Simulation summary

When Zr diffusion along the Σ5(210)[001] STGB in fcc Al is calculated with PBEsol (remark: the same calculation in r2SCAN missed its lab check), the Em of the substitutional Zr–Al vacancy pair along [001] is 0.93 eV, the Em of the substitutional Zr–Al vacancy pair along [1-20] is 1.24 eV and the migration energy of the Zr interstitial or interstitialcy along [001] is 1.13 eV.